First-principles data

formula, case, functional, remark, result
"amorphous multicomponent oxide with In, Ga and Zn cations in a mole ratio of 3:1:1", nearest metal to an H on metal at an O vacancy holding two H (charge 0), HSE06 ΔSCF on r²SCAN geometries, not checked against measurements; a learned potential made the glass; some sites aren't minima in HSE06, "mean shift in In 3d core-electron binding energy (ΔCEBE) across 6 sites where the atom is indium, measured from that element's average in the defect-free film 0.10 eV; min. ΔBE(In 3d) (6 In sites, vs. mean In BE of the defect-free film) -0.54 eV; In 3d chemical shift with respect to the average In 3d binding energy in the defect-free film, highest of 6 sites where that atom is indium 0.51 eV; intersite spread in the chemical shift of the In 3d photoelectron binding energy (1σ, restricted to the 6 sites where that atom is In) 0.40 eV"
"amorphous multicomponent oxide with In, Ga and Zn cations in a mole ratio of 2:1:3", nearest metal to an H on metal at an O vacancy holding one H (charge -1; with two electrons trapped on metals), HSE06 ΔSCF on r²SCAN geometries, "not checked against measurements; a learned potential made the glass; without the cell's charged background, about 0.2 eV higher per unit of positive charge; most sites may ionize in a larger cell; some sites aren't minima in HSE06; some sites include a lasting rearrangement of the glass; most sites are probably less stable than at charge +1", "In 3d core-level binding energy shift relative to the In average in the defect-free film, averaged over the 3 sites bonded to 4 O and 1 H -0.05 eV; In 3d core-level binding energy shift relative to the In average in the defect-free film, averaged over the 5 sites bonded to 5 O and 1 H -0.24 eV; mean shift in Zn 2p core-electron binding energy (ΔCEBE) across 11 sites where the atom is zinc, measured from that element's average in the defect-free film 0.19 eV; min. ΔBE(Zn 2p) (11 Zn sites, vs. mean Zn BE of the defect-free film) -0.17 eV; Zn 2p chemical shift with respect to the average Zn 2p binding energy in the defect-free film, highest of 11 sites where that atom is zinc 0.62 eV; Zn 2p core-level binding energy shift relative to the Zn average in the defect-free film, averaged over the 8 sites bonded to 3 O and 1 H 0.29 eV"
amorphous In-Ga-O with In:Ga = 3:1, "In atom (with a share of the trapped electrons; neighbours O at 2.17, 2.17, 2.25 and 2.33 Å; nearest metal In at 2.91 Å; 2.66 Å from the defect) at an O vacancy holding one H (charge -1; as H on metal; the missing O was bonded to 3 In and 1 Ga; nearest metals In at 1.9 Å, In at 2.0 Å, Ga at 2.1 Å, In at 2.7 Å and Ga at 3.7 Å)", r²SCAN ΔSCF, "not checked against measurements; a learned potential made the glass; it may ionize in a larger cell; metals trap two of the electrons, and in HSE06 such forms are almost never as stable as charge +1; without the cell's charged background, about 0.2 eV higher per unit of positive charge", "In 3d chemical shift in binding energy, referenced to the average of all In sites in the defect-free film -0.33 eV"